Relaxed structures from a DFT study of an O vacancy near the interface of GeO2 on Ge(001)

They can include metastable forms and reference structures, such as a clean host or a free molecule. Learned potentials proposed many of the starting structures, and made any amorphous part.

A reaction's end (Ge124H7O62, charge +1), relaxed in HSE06:
193
Lattice="11.3532 0 0 0 11.3532 0 0.4811 -0.3806 28.5721" pbc="T T T"
O 8.211 1.937 0.012
H 4.27 9.337 0.042
O 4.972 4.817 0.063
O 5.82 0.572 0.624
O 8.586 8.278 0.719
O 3.131 2.812 0.811
H 11.105 5.436 1.034
Ge 9.76 9.483 1.327
Ge 7.238 1.363 1.384
Ge 1.927 1.661 1.445
Ge 7.371 7.145 1.398
Ge 2.016 7.473 1.383
Ge 4.256 4.024 1.472
Ge 3.829 9.217 1.492
Ge 10.15 4.376 1.578
Ge 2.935 5.621 2.748
Ge 0.151 8.409 2.703
Ge 3.003 11.203 2.724
Ge 8.601 11.174 2.694
Ge 0.151 2.758 2.773
Ge 5.884 2.804 2.826
Ge 5.718 8.344 2.777
Ge 8.608 5.647 2.917
Ge 10.053 1.27 4.11
Ge 4.458 1.27 4.155
Ge 1.53 4.203 4.197
Ge 4.39 6.919 4.247
Ge 10.117 7.037 4.227
Ge 7.153 9.827 4.156
Ge 1.487 9.898 4.169
Ge 7.219 4.202 4.296
Ge 2.998 2.737 5.538
Ge 8.673 2.717 5.583
Ge 0.136 5.59 5.649
Ge 2.943 8.43 5.56
Ge 8.638 8.458 5.574
Ge 5.821 11.248 5.637
Ge 11.44 11.271 5.615
Ge 5.783 5.564 5.709
Ge 7.25 1.321 7.032
Ge 1.546 1.351 6.976
Ge 10.067 4.149 7.028
Ge 1.558 7.016 7.037
Ge 7.238 7.036 7.018
Ge 4.367 9.831 7.012
Ge 10.029 9.855 7.044
Ge 4.363 4.121 7.063
Ge 2.949 -0.078 8.396
Ge 0.15 2.749 8.437
Ge 8.639 5.595 8.411
Ge 5.808 8.434 8.439
Ge 11.467 8.422 8.436
Ge 8.64 -0.08 8.481
Ge 5.816 2.724 8.45
Ge 2.961 5.582 8.462
Ge 4.363 1.317 9.843
Ge 7.229 4.189 9.833
Ge 1.551 9.85 9.825
Ge 10.091 1.336 9.871
Ge 1.543 4.16 9.888
Ge 4.405 7.005 9.863
Ge 10.042 6.998 9.856
Ge 7.204 9.853 9.889
Ge 8.671 2.802 11.237
Ge 2.988 8.46 11.247
Ge 5.743 -0.095 11.281
Ge 11.51 -0.109 11.268
Ge 2.985 2.74 11.298
Ge 5.808 5.571 11.277
Ge 11.461 5.586 11.274
Ge 8.633 8.421 11.29
Ge 7.173 1.411 12.57
Ge 1.557 7.034 12.62
Ge 1.591 1.271 12.706
Ge 4.391 4.179 12.73
Ge 10.068 4.176 12.729
Ge 7.193 7.001 12.705
Ge 10.09 9.838 12.688
Ge 4.346 9.857 12.763
Ge 8.582 -0.012 13.906
Ge 5.825 2.746 14.13
Ge 11.535 2.701 14.069
Ge 2.933 5.638 14.072
Ge 8.638 5.628 14.125
Ge 5.749 8.398 14.142
Ge 11.562 8.414 14.109
Ge 2.955 -0.097 14.269
Ge 7.261 9.889 15.342
Ge 10.029 1.278 15.377
Ge 1.592 4.144 15.464
Ge 7.23 4.201 15.545
Ge 10.145 6.988 15.513
Ge 4.486 1.295 15.635
Ge 4.239 7.057 15.611
Ge 1.527 9.79 15.73
Ge 9.137 8.952 16.553
Ge 10.851 10.779 16.712
Ge 8.925 2.939 16.773
Ge 11.319 5.303 16.846
Ge 5.97 -0.18 16.93
Ge 3.31 3.075 16.882
Ge 5.605 5.488 16.859
O 10.079 4.139 17.323
Ge 2.937 8.43 17.301
O 4.462 4.284 17.501
H 6.877 0.682 17.808
O 6.353 6.468 18.148
H 0.584 5.715 18.161
O 8.442 8.765 18.182
O 8.424 2.242 18.329
O 10.768 0.117 18.363
O 2.529 2.489 18.359
Ge 4.656 9.782 18.456
O 2.095 7.436 18.592
O 10.681 7.426 19.441
O 3.885 11.062 19.392
O 6.684 3.973 19.588
Ge 6.33 7.235 19.712
Ge 9.192 8.338 19.685
O 5.518 8.778 19.654
O 1.071 9.694 19.715
Ge 8.193 3.1 19.812
Ge 0.966 7.961 19.823
Ge 11.037 10.736 19.903
Ge 2.558 3.009 20.012
O 9.549 4.1 20.244
O 1.039 3.791 20.347
O 3.79 4.195 20.328
O 7.921 7.443 20.451
O 9.69 9.796 20.526
Ge 5.446 4.481 20.729
O 5.532 6.208 20.89
Ge 3.84 0.289 21.027
O 11.472 0.646 20.987
O 2.751 1.641 21.061
O 7.972 1.956 21.113
Ge 10.935 3.914 21.273
O 5.492 0.778 21.424
O 1.298 7.541 21.495
Ge 6.53 1.986 22.084
O 5.852 3.596 22.195
O 10.978 5.355 22.219
O 3.404 10.459 22.194
O 10.691 2.737 22.533
Ge 11.201 1.091 22.627
Ge 0.534 6.681 22.807
Ge 4.762 9.466 22.915
O 9.97 0.05 23.294
O 3.415 2.737 23.615
O 7.075 1.569 23.699
O 10.567 7.465 23.705
O 1.153 0.974 23.784
H 3.795 3.582 23.873
O 1.866 6.226 23.87
O 7.845 6.032 24.153
O 4.757 6.046 24.271
O 3.349 8.591 24.289
O 5.13 10.747 24.285
Ge 2.087 2.205 24.596
Ge 6.466 0.329 24.71
Ge 3.248 6.86 24.718
Ge 9.409 6.649 24.755
O 6.298 8.209 24.929
H 2.931 9.178 24.944
O 7.962 10.49 24.899
Ge 9.673 -0.102 24.988
O 1.079 3.577 24.955
Ge 6.334 6.443 24.972
O 10.208 5.317 25.492
O 10.581 9.944 25.639
H 9.577 1.162 25.805
Ge 7.549 8.965 25.85
O 2.785 1.486 26.015
O 8.882 7.864 25.957
Ge 11.396 4.25 26.166
O 6.429 0.918 26.346
O 3.108 6.749 26.438
O 1.826 10.104 26.491
O 6.36 6.076 26.661
O 10.515 2.928 26.901
O 0.501 7.713 26.916
Ge 11.612 9.433 26.945
Ge 2.675 0.159 27.105
O 6.91 9.634 27.312
O 1.03 5.051 27.362
O 4.247 10.853 27.45
Ge 5.955 -0.24 27.572
O 8.109 4.14 27.632
Ge 1.757 6.641 27.582
Ge 6.906 5.308 28.145
Ge 9.403 3.142 28.269
O 10.896 9.916 28.449
O 1.764 0.621 28.503
